* LaPd4Ag2 (space group I4/mmm): OFR2 density of states N(E) averaged over approximately E_F ± 0.4 eV 0.405 states/eV per atom
* SrCo2Ga9 (space group P6/mmm): hybrid DFT (HSE06) (remark: doubtful) density of states N(E) averaged over approximately E_F ± 0.4 eV 0.154 states/eV per atom
* ScTiNi (space group Pnma), Ta substituting for Sc, 1 in 8: hybrid DFT (HSE06) density of states N(E) averaged over approximately E_F ± 0.4 eV 0.441 states/eV per atom
* AlB2-type YB2 (space group P6/mmm), Re substituting for Y, 1 in 18: DFT (r2SCAN) density of states N(E) averaged over approximately E_F ± 0.4 eV 0.263 states/eV per atom
* Ta2NbW3 (space group C2/m), Mo substituting for Ta (site 2 of 3), 1 in 12: DFT (PBEsol) density of states N(E) averaged over approximately E_F ± 0.4 eV 0.645 states/eV per atom
* Ni5AlS2 (space group I4/mmm): DFT (LDA) density of states N(E) averaged over approximately E_F ± 0.4 eV 0.572 states/eV per atom
* W2MnB2 (space group P4/mbm): DFT (LDA) (remark: not the ground state) density of states N(E) averaged over approximately E_F ± 0.4 eV 0.623 states/eV per atom, spin polarisation near the Fermi level 20.28 %, maximum spin magnetic moment on a single atom 1.627 Bohr magnetons
* La3NiCu3 (space group P-1), iron at the copper position (next to 2 Cu), 1 in 12: DFT (r2SCAN) density of states N(E) averaged over approximately E_F ± 0.4 eV 0.728 states/eV per atom
* Ti5Fe4Ga (space group P4/mmm): DFT (PBEsol) density of states N(E) averaged over approximately E_F ± 0.4 eV 0.707 states/eV per atom
* ZrFeNi2Pd2 (space group Imm2): LAK density of states N(E) averaged over approximately E_F ± 0.4 eV 0.715 states/eV per atom, spin polarisation near the Fermi level -55.30 %, maximum spin magnetic moment on a single atom 3.297 Bohr magnetons
* TaNb14Rh (space group P4/mmm), neutral niobium vacancy (site 4 of 5), 32-atom cell: HSE12s density of states N(E) averaged over approximately E_F ± 0.4 eV 0.889 states/eV per atom
* Y2NiGe3 (space group P6/mmm), Fe substituting for Ni, 1 in 4: DFT (LDA) density of states N(E) averaged over approximately E_F ± 0.4 eV 0.487 states/eV per atom, spin polarisation near the Fermi level -13.54 %, maximum spin magnetic moment on a single atom 1.131 Bohr magnetons
* Ba2CuO4 (space group I4/mmm), gold at the copper position, 1 in 5: hybrid DFT (HSE06) (remark: doubtful: the cells may differ in a second way, such as a distortion that only some of them made, so their differences needn't come from the stated change) density of states N(E) averaged over approximately E_F ± 0.4 eV 0.094 states/eV per atom
* Mg4AuZn3 (space group R-3m), silver at the gold position, 1 in 4: vdW-DF2 density of states N(E) averaged over approximately E_F ± 0.4 eV 0.343 states/eV per atom
* Zr2MoSi2 (space group P4/mbm): r²SCAN+SOC density of states N(E) averaged over approximately E_F ± 0.4 eV 0.367 states/eV per atom
* Hf5TiCN5 (space group Pm): r²SCAN+SOC density of states N(E) averaged over approximately E_F ± 0.4 eV 0.302 states/eV per atom
* Sr2RuRhSi2 (space group P-4m2): DFT (LDA) density of states N(E) averaged over approximately E_F ± 0.4 eV 0.528 states/eV per atom
* TaSnSe2 (space group P6_3/mmc): DFT (PBEsol) (remark: doubtful) density of states N(E) averaged over approximately E_F ± 0.4 eV 0.383 states/eV per atom
* TiNbCo4 (space group C2/m), neutral Nb vacancy, 36-atom cell: HSE12s density of states N(E) averaged over approximately E_F ± 0.4 eV 0.744 states/eV per atom
* Y3Fe2Ge7 (space group P2/m), Sb substituting for Ge (site 4 of 4), 1 in 14: r²SCAN+rVV10 (remark: doubtful: the average over energy may be far from the value at the Fermi level itself, and can even change the other way) density of states N(E) averaged over approximately E_F ± 0.4 eV 0.537 states/eV per atom
* TaTe2 (space group Cm): r²SCAN+D3(BJ) density of states N(E) averaged over approximately E_F ± 0.4 eV 0.590 states/eV per atom
* NbAu4Ag (space group P4/mmm), neutral Ag vacancy, 24-atom cell: SCAN density of states N(E) averaged over approximately E_F ± 0.4 eV 0.468 states/eV per atom
* Cs2NbCl4I2 (space group I4/mmm), neutral niobium vacancy, 36-atom cell: hybrid DFT (HSE06) density of states N(E) averaged over approximately E_F ± 0.4 eV 0.464 states/eV per atom
* CaIr2Ge2 (space group I4/mmm), neutral germanium vacancy, 25-atom cell: hybrid DFT (HSE06) density of states N(E) averaged over approximately E_F ± 0.4 eV 0.331 states/eV per atom
* HfTe3 (space group P2_1/m), titanium at the hafnium position, 1 in 8: optB88-vdW density of states N(E) averaged over approximately E_F ± 0.4 eV 0.330 states/eV per atom
* BaAu2GaSi (space group Cmme), palladium at the gold position (4-fold site), 1 in 12: BEEF-vdW density of states N(E) averaged over approximately E_F ± 0.4 eV 0.524 states/eV per atom
* Cu2MnGaSe4 (space group I-42m), neutral gallium-on-manganese antisite, 32-atom cell: DFT (r2SCAN) density of states N(E) averaged over approximately E_F ± 0.4 eV 0.389 states/eV per atom, spin polarisation near the Fermi level 45.47 %, total magnetic moment per cell 12.04 Bohr magnetons, maximum spin magnetic moment on a single atom 4.267 Bohr magnetons
* Co6CuAu11In12 (space group P31m): HISS density of states N(E) averaged over approximately E_F ± 0.4 eV 0.216 states/eV per atom, maximum spin magnetic moment on a single atom 1.994 Bohr magnetons
* TaZn (space group P4/nmm): r²SCAN+D3(BJ)+SOC density of states N(E) averaged over approximately E_F ± 0.4 eV 0.758 states/eV per atom
* La6NbO12 (space group R-3): optPBE-vdW density of states N(E) averaged over approximately E_F ± 0.4 eV 0.898 states/eV per atom
* Au3In4Sb2 (space group P3m1), zinc at the gold position (next to 7 In and 1 Sb), 1 in 12: DFT (LDA) density of states N(E) averaged over approximately E_F ± 0.4 eV 0.360 states/eV per atom
* Nb4Mn5Al (space group P4/mmm): DFT (r2SCAN) density of states N(E) averaged over approximately E_F ± 0.4 eV 0.485 states/eV per atom, spin polarisation near the Fermi level 3.89 %, maximum spin magnetic moment on a single atom 3.447 Bohr magnetons